Computed values

At the r2SCAN+rVV10 level, Mg_5 cluster on uncovered β-Si3N4(0001) (energetically best arrangement flat on the substrate) (remark: the surface is metastable, as it has a lower form; the flat form isn't level) shows a shortest Mg-Mg distance within the cluster of 3.41 Å, a shortest distance to a surface N atom of 2.07 Å, a net Bader charge on the cluster of 8.00 e, a net Hirshfeld spin moment on the cluster of 0.0 μB and an adhesion energy against the free cluster frozen in this shape (positive if bound) of 15.42 eV.